Computed values

crystal; symmetry; method; lowest zone-center optical phonon frequency (negative if imaginary) [cm^-1]; κ_l,avg (300 K) [W m⁻¹ K⁻¹]; phonon thermal conductivity perpendicular to the c-axis at 300 K [W m⁻¹ K⁻¹]; κ_ph ∥ c at 300 K [W m⁻¹ K⁻¹]; direction-averaged lattice contribution to the thermal conductivity at 300 K with every element isotopically pure [W m⁻¹ K⁻¹]
ScAlCO; R-3m; DFT (PBEsol); 129.9; 17.08; 18.45; 14.34; 17.09